First-principles data

Within r2SCAN meta-GGA, Ruddlesden-Popper Sr₂ZrO₄ (remark: the crystal is unstable) is found to have an energy released on reaction with ice of 1.02 eV per molecule. CsCoMnO₄ (R3) was studied in r²SCAN+U, where its calculated electronic band gap equals 1.50 eV. Ba₃Ni₂Tc₂O₁₂ (P4̄m2) was studied in r²SCAN+U, where its density equals 6.09 g/cm3. Li₃CaMg₂N₃ (R3m) was studied in r2SCAN meta-GGA, where its ΔEf equals -0.70 eV per atom.